DFT results

formula; space group; case; functional; remark; result
isolated neutral Si–In atom pair; -; for the lowest state found, signed by the polarity of the indium end; scalar-relativistic r2SCAN; -; "dipole moment at R = 1.2 Å 0.23 D; dipole moment at R = 1.3 Å 0.42 D; dipole moment at R = 1.4 Å 0.63 D; dipole moment at R = 1.5 Å 0.84 D; dipole moment at R = 1.6 Å 1.06 D; dipole moment at R = 1.8 Å 1.46 D"
ion-pair production in the gas phase (e + SnHI → SnH⁺ + I⁻ + e); -; -; r2SCAN-D4//ωB97X-D3(BJ); not checked against measurements; thermodynamic threshold (T = 0 K) 7.20 eV
Ir; No. 225; randomly distributed H interstitials, defect-to-lattice-site ratio 12.0:100; DFT (PBEsol); -; "typical spacing from one hydrogen atom to the closest other hydrogen atom 2.70 Å; typical separation of H from its nearest Ir neighbour 1.91 Å; typical spacing from one iridium atom to the closest other iridium atom 2.68 Å"
Mo5Si3 (molybdenum silicide); No. 140; off-center C on the Mo site, Mo(16k); DFT (r2SCAN); -; "relaxation volume V_rel calculated with a supercell of 192 lattice sites -0.9 Å^3; separation between the defect atom and its nearest Mo neighbour 2.05 Å; off-center displacement of the C defect atom 1.20 Å; Bader charge of the C defect atom -1.35 e"
bcc Mo(110) / 7.5 N atoms per nm² / CsCl-type NiAl(110) junction; -; stack given from the bottom upwards, 9:6 matched surface cells, coherency strain up to 2.5%, azimuthal misorientation 16° between successive crystals' close-packed rows; PBEsol + Landauer transport; "the same calculation in r2SCAN missed its lab check on sharp joins of pure metals; an idealized interface; a lower structure may exist"; "resistance-area product 1.49 fΩ m²; average probability that an electron coming from the lower Mo is reflected 63.9 %; mean R for electrons entering the interface from the upper NiAl 60.6 %; Landauer–Büttiker conductance per unit area 0.4172 ×10¹⁵ S/m²"
*BH3 → *BH2 + *H over Cu(111); -; -; harmonic transition-state theory on rev-vdW-DF2; this method missed its lab check on barriers; "log10 of the forward rate constant in s⁻¹ at 200 °C 7.1; log10 of the forward rate constant in s⁻¹ at 300 °C 8.2; log10 of the forward rate constant in s⁻¹ at 400 °C 9.0; log₁₀(k_−1/s⁻¹), reverse step, per site with θ = 1 for each reacting adsorbate, T = 300 °C 11.5; log10 γ at 300 °C, γ = reaction probability per gas-surface collision 0.0"
α-cristobalite SiO2(101) with 4.9 single silanols per nm²; -; band of the C-H stretch of CH bonded to two C and Hf (8 modes per cell) at the reacting site after the step O-H* + Hf(MeCp)2Me(OMe) → O-Hf(MeCp)2(OMe)* + CH4, 1.6 nm² cell; r2SCAN+rVV10; "such values missed their lab check in r2SCAN+rVV10; the product may have lower forms"; "harmonic vibrational frequency of the band's lowest mode 3197 cm-1; harmonic wavenumber of the highest mode in the band 3252 cm-1; harmonic wavenumber for polarization perpendicular to the surface 3230 cm-1; harmonic IR band position for light polarized parallel to the surface 3246 cm-1"
the aqueous oxidation of the Si-Si bond of SiH2(OH)-SiH2PH2 (a cluster model of phosphorus-doped silicon) by H2O2; -; 3 further explicit waters, etchant at 1 mol/L, multistep oxidation; ωB97M-V/SMD//B3LYP-D4; "this method missed its lab check; in ωB97M-V/SMD it lies below a neighboring minimum, so is no barrier from that side"; Gibbs energy of activation for TS1 measured from the separated reactants (Si-O formation and H transfer, 25 °C) 76.2 kJ/mol
L10 ZnNi; -; at the r2SCAN equilibrium geometry; PBEsol + Boltzmann transport with a constant mean free path; "the same calculation in r2SCAN missed its lab check; so anisotropic that a polycrystal's value can lie far from the mean"; "initial slope dρ_H/dB of the ordinary Hall resistivity for B ∥ a at 295 K (negative if electron-like) -0.296 ×10⁻¹⁰ m³/C; initial slope dρ_H/dB of the ordinary Hall resistivity at 295 K for B ∥ c (negative if electron-like) 0.960 ×10⁻¹⁰ m³/C; directional mean of the ordinary Hall coefficient for ω_cτ ≪ 1 at 295 K (R_H < 0 for electrons) 0.123 ×10⁻¹⁰ m³/C"
isolated neutral Ar–Ti atom pair; -; lowest-energy spin-unrestricted solution found; scalar-relativistic r2SCAN; -; "twice the total spin projection (2S_z) at 0.2 Å 2; twice the total spin projection (2S_z) at 0.25 Å 0.00; twice the total spin projection (2S_z) at 0.3 Å 0.00; twice the total spin projection (2S_z) at 0.35 Å 0.00; twice the total spin projection (2S_z) at 0.4 Å 2; twice the total spin projection (2S_z) at 0.45 Å 2"
P63mc ZnO containing 1.2×10²¹ cm⁻³ of In_Zn substitutional defects (2.78% of Zn sites); -; regularly spaced neutral dopants, constrained to the pristine r2SCAN cell, no SO coupling; DFT (r2SCAN); the same calculation in HSE06 missed its lab check; "cc component of the optical mass tensor for undoped host bands rigidly filled to the same electron density 0.457 m₀; in-plane (⊥ c) electron optical mass for the rigid-band host at equal carrier concentration 0.477 m₀"
SiH3OH adsorbed on Ru/Si-terminated CsCl-type RuSi(110); -; -; rev-vdW-DF2; -; "ΔE_ZPE,ads -0.01 eV; net atoms-in-molecules (AIM) charge of the adsorbate 0.13 e; work-function difference between the surface with and without the adsorbate, one adsorbate per 0.97 nm² 0.06 eV; upper end of the adsorbate's harmonic vibrational spectrum 3659 cm-1"
P_Al at the Σ5 (210)[001] STGB in L1₂ Al3Sc; -; A = 1.12 nm² per solute; RPBE; not checked against measurements; Rice-Wang change in work of separation per solute atom, solute left in its as-cleaved position (negative if embrittling) -0.35 eV
Ni(CH3NC(CH2)NCH3) adspecies on the Si-terminated (111) surface of NiSi2; -; -; rev-vdW-DF2; some starts fell apart, so it may be short-lived; "net atoms-in-molecules (AIM) charge of the adsorbate -1.33 e; work-function difference between the surface with and without the adsorbate, one adsorbate per 1.15 nm² -0.65 eV; upper end of the adsorbate's harmonic vibrational spectrum 3047 cm-1"
O vacancy near the o-Hf0.5Zr0.5O2(100)/a-SiO2 interface; -; 0.7 Å into the orthorhombic Hf0.5Zr0.5O2 from interface 1, total charge 0, reaction: the O vacancy + H2 → 2 H on its cations; hybrid DFT (HSE06); "one path at one site in one model; the start was held apart, and is no minimum; the H2 is bound to the site; a doubtful saddle; no saddle lies above both ends; more than one step, with one saddle converged; not checked against measurements"; activation energy of the forward reaction 0.00 eV
gas-phase dissociative electron attachment e⁻ + AlMe2(OiPr) → AlMe2 + OiPr⁻; -; -; ωB97M-V//ωB97X-D3(BJ); not checked against measurements; thermodynamic threshold (T = 0 K) 3.41 eV